| formula | space group | system | functional | remark | result |
|---|---|---|---|---|---|
| undercoordinated C site (three Si neighbors, one dangling bond) to which O has been added near the boundary between SiO2 and the polar planes of 4H-SiC | - | distance from interface 2 1.0 Å, within 4H-SiC, (000-1) C-face in contact with SiO2 | DFT-HSE06 | one site in one model; this method missed its lab check | isotropic hyperfine coupling constant A_iso of the 17O nucleus with the most spin density, charge state +1 -31.8 MHz |
| bare monoclinic HfO2(001) | - | F atom (bonded to 2 Hf of the surface) of reacted BF3 (split into BF2 (on Hf and O) and F (on Hf)), coverage 0.95 per nm² | HSE06 ΔSCF on r2SCAN+rVV10 geometries | not checked against measurements; the surface is metastable, as it has a lower form; other products may be lower | F 1s binding energy shift relative to F bonded to B in gas-phase BF3 -4.37 eV |
| single Cl atom on free-standing 1L h-BN with a 5-7-7-5 Stone–Wales defect | - | landing site on approach from the upper side, the relaxed defect's two faces being inequivalent | RPBE-D3(0) on r2SCAN+rVV10 geometries | bonds of the sheet break open; new bonds form within the sheet; the atom heals the defect | magnetic moment from the integrated net spin density 1 Bohr magnetons |
| clean InN(0001)-2×2 with In adatoms | - | neutral Zn atom on In's site, 1.30 nm² cell | rev-vdW-DF2//r2SCAN+rVV10 | r2SCAN+rVV10 missed its lab check; includes a rearrangement of the surface; the polar slab has an unscreened field; the reference's carrier lies at the surface, so it depends on that one's depth | surface segregation energy from the fifth atomic layer to an adatom-bearing site (negative if favourable) -0.97 eV |
| the third transition state in the aqueous cleavage of the Si-Si bond of Si(OH)3-Si(GeH3)3 (a cluster model of SiGe) by OH⁻ | - | 3 further explicit waters, etchant at 1 mol/L, associative path; at this point: H transfer | B3LYP-D4/C-PCM | - | Si–Si(leaving group) distance 3.899 Å; imaginary-mode frequency νi (magnitude) 1551 1/cm |
| the reaction Al(N(CH3)2)(Cp)* → Al(Cp)* + N(CH3)2* on Al-terminated D023-ZrAl3(110) | - | - | RPBE//rev-vdW-DF2 | this method puts whole depositions too far uphill | energy change of the surface reaction, each species adsorbed on its own -0.38 eV |
| beta-Ga2O3 | C2/m | Ca on Ga's site next to interstitial H, charge +1, spin 1/2, on the Ga site with 6 O at a mean 2.00 Å, about C1 symmetry, nucleus: O with 2 Ga at 1.90 to 2.07 Å and 1 Ca at 2.31 Å, with the most spin | DFT-HSE06 | - | oxygen-17 hyperfine interaction tensor eigenvalue closest to zero 68.3 MHz; intermediate-magnitude principal value of the ¹⁷O hyperfine tensor 71.3 MHz; ¹⁷O HFC principal value Aii (greatest in magnitude) -307 MHz; core-polarization contribution to the ¹⁷O isotropic hyperfine coupling constant 107 MHz |
| a shorted capacitor of wurtzite Ga0.67Sc0.33N (0001) between Hf(0001) electrodes | - | 8 cation planes thick, ordered alloy with zigzag chains of the rarer cation, hcp Hf strained to fit the film, single domain, at the interface that the polarization points away from | r2SCAN+rVV10 | not checked against measurements; an interface reacted; the film reconstructed here | d(outermost film cations–first electrode plane) 2.33 Å; out-of-plane buckling of the electrode's atomic layer adjacent to the film 0.09 Å; net charge of the nearer electrode half by Bader partitioning, normalised to interface area 22.06 e/nm²; mean N Bader charge (outermost N sites of the film) -1.88 e; Δz_max of the film's N beyond its outermost cations 3.57 Å |
| SiO2/Si(001) | - | O atom (bonded to 2 Si at 1.61 to 1.62 Å with an angle of 132°; 4.5 Å from the defect's centre; 0.5 Å into the amorphous SiO2 from the interface) at In on Si's site with added H (charge 0; 3.2 Å into the Si from the interface) in a stack | HSE06 ΔSCF | atoms' shifts narrowly missed their lab check; one small model of the interface | O 1s core-level shift with respect to the mean binding energy in the interior of a-SiO2 without the defect -0.85 eV |
| O2 adsorbed on bare GaSb(110) | - | coverage 0.63 per nm², intact | r2SCAN+rVV10 | a bond of the surface opens | Q_Bader(adsorbate), net -1.46 e; adsorption-induced change in vacuum level, ΔE_vac -0.05 eV; size of the Hirshfeld-partitioned spin moment on the adsorbed species 0.00 Bohr magnetons |
| CH3OH* dissociation to CH3O* + H* on I/Mo(110) with 6.2 I atoms/nm² | - | surface cell area 1.12 nm² | r2SCAN+rVV10//rev-vdW-DF2 | not checked against measurements | energy change of the surface reaction, each species adsorbed on its own -1.50 eV |
| aqueous conversion of [VO(C6H4O2)(OH)2]⁻ (square pyramidal, singlet, ligand bound by 2 phenolic O) to [VO2(C6H5O2)(OH)]⁻ (tetrahedral, singlet, ligand bound by 1 phenolic O, protonated at phenolic O) | - | balanced by liquid water; ligand, in any protonation state: catecholate | ωB97M-V/SMD//B3LYP-D4 with 12 explicit outer waters and a learned potential's vibrations | not checked against measurements; unsure by about 10 kJ/mol | standard-state Gibbs free energy change (25 °C) 5.0 kJ/mol |